Simulation summary

Pca2₁ Hf0.5Zr0.5O2 with 6.25% Y on cation sites, compensated by vacancies on 1.56% of O sites, (111) film at +3% biaxial strain, one quasi-random Hf15Zr15Y2O63 cell, uniform polarization reversal with oxygen crossing the cation planes, through Pbcm | HSE06 on r²SCAN+rVV10 geometries (remark: not checked against measurements) | switching barrier 197.4 meV per formula unit